DFT results

Within DFT-r2SCAN, oxygen diffusing interstitially in cubic Ag (Fm$\bar{3}$m, #225) (O in 4-fold Ag coordination at the rate-determining saddle point for three-dimensional diffusion) is found to have a shortest O-Ag interatomic distance of 2.10 Å, a distance between the O atom and the closest Ag site of the perfect lattice of 1.68 Å and an O hop length of 1.77 Å.